| formula | space group | theory | result |
|---|---|---|---|
| B4EuO7 | Pmn21 | r²SCAN | B–O nearest-neighbor distance 1.42 Å; Eu–O nearest-neighbor distance 2.54 Å |
| rock salt AsTb | - | r²SCAN | Tb–As nearest-neighbor distance 2.92 Å |
| Ga2Mg2S3Te2 | P-3m1 | r2SCAN+rVV10 | Ga–S nearest-neighbor distance 2.19 Å; Mg–S nearest-neighbor distance 2.59 Å; Ga–Te nearest-neighbor distance 2.62 Å |
| CoSb2O4 | P42/m | r2SCAN+U | Sb–O nearest-neighbor distance 1.94 Å; Co–O nearest-neighbor distance 2.07 Å |
| Li3GaF6 | Pna21 | r²SCAN | Li–F nearest-neighbor distance 1.86 Å; Ga–F nearest-neighbor distance 1.87 Å |
| Tl2MoO4 | C2 | r²SCAN | Mo–O nearest-neighbor distance 1.77 Å; Tl–O nearest-neighbor distance 2.53 Å |
| Pb4ScSb3O13 | R3m | r²SCAN | Sb–O nearest-neighbor distance 1.94 Å; Sc–O nearest-neighbor distance 2.09 Å; Pb–O nearest-neighbor distance 2.28 Å |
| Cu2P7 | C2/m | r²SCAN | minimum P–P interatomic distance 2.18 Å; Cu–P nearest-neighbor distance 2.25 Å |
| Lu11O24Y5 | C2 | r²SCAN | Lu–O nearest-neighbor distance 2.19 Å; Y–O nearest-neighbor distance 2.23 Å |
| O6PdSe2 | P21/c | r²SCAN | Se–O nearest-neighbor distance 1.72 Å; Pd–O nearest-neighbor distance 1.99 Å |
| AsNaSr | P-62m | r2SCAN+rVV10 | Na–As nearest-neighbor distance 2.96 Å; Sr–As nearest-neighbor distance 3.24 Å |
| O4RhV | I41md | r²SCAN | V–O nearest-neighbor distance 1.80 Å; Rh–O nearest-neighbor distance 1.94 Å |
| Ba2BiSbO6 | C2/m | r²SCAN | Sb–O nearest-neighbor distance 2.00 Å; Bi–O nearest-neighbor distance 2.32 Å; Ba–O nearest-neighbor distance 2.74 Å |
| Ba2CdReO6 | Fm-3m | r²SCAN | Re–O nearest-neighbor distance 1.92 Å; Cd–O nearest-neighbor distance 2.25 Å; Ba–O nearest-neighbor distance 2.95 Å |
| gamma-AgI | - | r2SCAN+rVV10 | Ag–I nearest-neighbor distance 2.82 Å |
| In2RhYb | Cmcm | r²SCAN | Rh–In nearest-neighbor distance 2.76 Å; Yb–Rh nearest-neighbor distance 2.91 Å |